DFT results

Experimentally, Al2O3 (phase not stated) has a mean surface energy of 0.905 J/m² (face). A (1 0 0)-oriented surface of theta-aluminum oxide (film thickness 11.5 Å) was studied in DFT (PBEsol), where its surface energy γ equals 0.76 J/m².